Simulation summary

r2SCAN+rVV10 run on a-Al2O3 with an OH site density of 7.2 sites/nm², reaction [C6H5N]H* + MoO2Cl2 → [C6H5N]MoO2Cl* + HCl at a full inhibitor layer of aniline (bound by aniline + OH* → C6H6N* + H2O; 4.5 per nm²), less one molecule per cell,, 1.11 nm² cell (remark: one patch of a glass that a learned potential made; the slab has a lower form) finished: reacting H-Cl distance at the transition state = 1.55 Å, reacting Mo-N distance at the transition state = 2.04 Å, reacting N-H distance at the transition state = 1.35 Å, reacting Mo-Cl distance at the transition state = 3.72 Å